Simulation summary

[r²SCAN+rVV10] tetragonal polymorph of Hf0.5Zr0.5O2 (P42/nmc) with 6.25% of its cation sites taken by Al and 6.25% by Ta, epitaxial constraint: polar phase (001), biaxial strain -2%, orientation of lowest energy for this phase, 1 SQS, Hf14Zr14Al2Ta2O64 (remark: the tetragonal cell is distorted, and is tetragonal only on average): mean Born effective charge of Al = 3.23 e, mean Born effective charge of Hf = 5.21 e, mean Born effective charge of Zr = 5.30 e, mean Born effective charge of Ta = 6.11 e, mean Born effective charge of O = -2.59 e
[r²SCAN+rVV10] wurtzite AlN with Zn on 16.7% of the cation sites and Si on 16.7% of the cation sites, (0001) film at -1% biaxial strain, one quasi-random Al32Zn8Si8N48 cell: mean Born effective charge of Al (perpendicular to c) = 2.59 e, mean Born effective charge of Al (along c) = 2.72 e, mean Born effective charge of Zn (perpendicular to c) = 1.76 e, mean Born effective charge of Zn (along c) = 1.90 e, mean Born effective charge of Si (perpendicular to c) = 3.13 e, mean Born effective charge of Si (along c) = 3.22 e
[r²SCAN+rVV10] polar orthorhombic (Pca21) HfO2 with Al on 6.25% of the cation sites and compensating vacancies on 1.56% of the O sites, with the dopants filling adjacent cation planes in turn, normal to the polar phase's c axis, stress-free, Hf30Al2O63 cell: mean Born effective charge of Al = 3.25 e, mean Born effective charge of Hf = 5.16 e, mean Born effective charge of O = -2.56 e
[r²SCAN+rVV10] wurtzite Al0.67Sc0.33N with Ga on 8.33% of the cation sites, (0001) film at -1% biaxial strain, one quasi-random Al28Sc16Ga4N48 cell: mean Born effective charge of Al (perpendicular to c) = 2.64 e, mean Born effective charge of Al (along c) = 2.74 e, mean Born effective charge of Sc (perpendicular to c) = 3.02 e, mean Born effective charge of Sc (along c) = 3.21 e, mean Born effective charge of Ga (perpendicular to c) = 2.64 e, mean Born effective charge of Ga (along c) = 2.83 e